Computed values

| compound | case | method | remark | result |
|---|---|---|---|---|
| amorphous W$_{36}$Si$_{54}$C$_{10}$ (a-W$_{36}$Si$_{54}$C$_{10}$) | melt-quenched | PBEsol | a learned potential made the glass | characteristic distance from C to its nearest C neighbour 2.94 Å; typical distance from C to its nearest W neighbor 2.08 Å; typical distance from C to its nearest Si neighbor 2.11 Å; characteristic distance from W to its nearest W neighbour 2.85 Å; typical distance from W to its nearest Si neighbor 2.48 Å; characteristic distance from Si to its nearest Si neighbour 2.48 Å |
| amorphous W$_{54}$Si$_{36}$C$_{10}$ (a-W$_{54}$Si$_{36}$C$_{10}$) | melt-quenched | PBEsol | a learned potential made the glass | characteristic distance from C to its nearest C neighbour 3.14 Å; typical distance from C to its nearest Si neighbor 2.62 Å; typical distance from C to its nearest W neighbor 2.06 Å; characteristic distance from Si to its nearest Si neighbour 2.51 Å; typical distance from Si to its nearest W neighbor 2.48 Å; characteristic distance from W to its nearest W neighbour 2.72 Å |